Computed values

compound, space group, system, method, remark, result
MgZnS2, Pnma, "(010) surface, 7.3 Å film", HISS, "doubtful: the cells may differ in a second way, such as a distortion that only some of them made, so their differences needn't come from the stated change", calculated minimum direct band gap 4.411 eV
hexagonal rubidium hexafluorogermanate, "P63mc, hexagonal", "Ra_Rb (site 1 of 2), substitution level 1/8", PBEsol, -, calculated largest eigenvalue gap in the neighborhood of the Fermi level 4.191 eV; calculated energy separation between the highest filled and lowest empty states 0.000 eV
Ni3Cu3Al2 intermetallic, "R3m, rhombohedral", "neutral Al_Cu (next to 4 Al, 1 Cu and 3 Ni), supercell of 32 atoms", r²SCAN, -, average outward movement of the atoms coordinating the defect site 0.033 Å; largest displacement magnitude among host-lattice atoms 0.326 Å
AlB3N3P, Imm2, -, r²SCAN+D3(BJ), -, length of lattice vector a 2.518 Å; b 7.365 Å; lattice constant c 12.79 Å; ρ 1.854 g cm⁻³; mean nearest-neighbour distance 1.555 Å; average distance between Al and its 5 nearest neighbours 1.946 Å
MnFe3Al4 intermetallic, "P4/mmm, tetragonal", "Cr_Fe (site 2 of 2), substitution level 1/12", r²SCAN, "doubtful: the cells may be in different spin or electronic states, so their differences needn't come from the stated change", length of lattice vector a 2.967 Å; lattice constant c 11.54 Å; average bond length at the dopant site (8 nearest neighbors) 2.616 Å; change in average atomic volume 3.448 %
Ta2Sn4Pt2PSe15, "Pm, monoclinic", middle pair, HISS, doubtful: it includes the strain energy of another functional's geometry, E_int of the pair (< 0 for attraction) -0.332 eV
ordered Hf0.5Ti0.5Se2, "C2/m, monoclinic", "2D slab, 1L nanosheet", r²SCAN+D3(BJ), -, electron affinity 5.4 eV
YRhBi2 intermetallic, "P4/nmm, tetragonal", "(100)-oriented surface, film thickness 11.3 Å", r²SCAN+SOC, -, WF 4.0 eV
Sc4BiS3 (scandium bismuth sulfide), "Pmmm, orthorhombic", -, PBEsol, -, volume per atom 19 Å³/atom
Al7P3As4, R3m, "neutral Al-on-As antisite (site 2 of 4), 56-atom cell", r²SCAN, -, average outward movement of the atoms coordinating the defect site 0.118 Å; largest displacement magnitude among host-lattice atoms 0.170 Å
AuCu5Sn4Bi2 intermetallic, "P3m1, trigonal", -, r²SCAN, -, density of states within about 0.4 eV of the Fermi energy 0.385 states/eV per atom
Ti4GeN2O, "Amm2, orthorhombic", -, PBEsol, -, volume per atom 11 Å³/atom
IrB, P-6m2, "(11-20) surface, 4.5 Å film", PBEsol, -, density of states within about 0.2 eV of the Fermi energy 0.632 states/eV per atom
Ti2TaAlC2 (titanium tantalum aluminum carbide), "P-3m1, trigonal", "Cd_Al, 25% Cd substitution", HSEsol, -, density of states within about 0.4 eV of the Fermi energy 0.296 states/eV per atom
Mg2CuInSe4 (magnesium copper indium selenide), "Cm, monoclinic", -, r²SCAN, -, length of lattice vector a 15.31 Å; b 4.177 Å; lattice constant c 7.218 Å
Zn3Ga2Ge3N8, Cmm2, "Cd substituting for Ga (site 1 of 2), 1 in 4", r²SCAN, -, length of lattice vector a 6.370 Å; b 6.338 Å; lattice constant c 9.331 Å; average bond length at the dopant site (4 nearest neighbors) 2.198 Å; change in average atomic volume 1.841 %
InAlSb2, P-4m2, "(100) surface, 11.2 Å film", PBEsol+D3, -, ionization energy 4.5 eV
LiBaBi intermetallic, "P4/nmm, tetragonal", "(100)-oriented surface, film thickness 14.9 Å", PBEsol, -, surface energy γ 0.6 J/m2
Au3Ag5, I-4m2, "(100) surface, 10.2 Å film", EAM (force field), -, surface energy γ 1.0 J/m2
tantalum pentoxide (Ta2O5), "Pmmn, orthorhombic", "Pt_Ta, 25% Pt substitution", PBEsol, -, calculated energy separation between the highest filled and lowest empty states 0.000 eV
TlZnCl3 (thallium zinc chloride), "C2/m, monoclinic", "(001)-oriented surface, film thickness 9.7 Å", vdW-DF3-opt1, doubtful: it includes the strain energy of another functional's geometry, surface energy γ 0.1 J/m2
YSc2N3 (yttrium scandium nitride), "Cmcm, orthorhombic", -, mBEEF, -, calculated largest eigenvalue gap in the neighborhood of the Fermi level 1.072 eV; calculated energy separation between the highest filled and lowest empty states 1.072 eV
δ-hafnium nitride, -, -, MN12-L, -, density of states within about 0.4 eV of the Fermi energy 0.299 states/eV per atom
Ba3Au2Ge4 (barium gold germanide), "C2/m, monoclinic", "neutral Ge_Au, relative to the pure elements, supercell of 27 atoms", LDA, doubtful: it includes the strain energy of another functional's geometry, E_form 0.2 eV
La2Cu3CdSn4 intermetallic, "P-4m2, tetragonal", -, r²SCAN, -, R(589 nm) 56.05 %; n(589 nm) 3.331; extinction coefficient at 589 nm 3.399; n(193 nm) 1.084; extinction coefficient at 193 nm 2.205
Sr2SnRuO6, C2/m, -, MGGAC, -, magnetic moment 0.2 Bohr magnetons per atom
Ba2SrCaTe4, P2/m, "As substituting for Te (next to 3 Ba, 2 Ca and 1 Sr), 12.5% As", MN15, -, calculated energy separation between the highest filled and lowest empty states 2.350 eV; total magnetic moment per cell 1 μB; highest spin moment of any atom 0.379 μB
Au3In intermetallic, "Pmmn, orthorhombic", "(001)-oriented surface, film thickness 5.1 Å", optB88-vdW, doubtful: it includes the strain energy of another functional's geometry, surface energy γ 0.6 J/m2
(110)-oriented Ga2AsBi surface, "I-42d, tetragonal", film thickness 10.6 Å, r²SCAN, -, ionization energy 4.6 eV
Ti2NbC2N, I4mm, -, PET-OMat-S (machine-learned potential), without LO-TO splitting, highest-frequency Γ mode without LO–TO splitting 643 cm⁻¹
PdNiIn3 intermetallic, "P-3m1, trigonal", -, PET-OMat-S (machine-learned potential), -, bulk elastic modulus 88 GPa
SnSi3C, "Imm2, orthorhombic", -, PET-MAD-S 1.6 (machine-learned potential), -, Debye temperature from elastic constants 503.4 K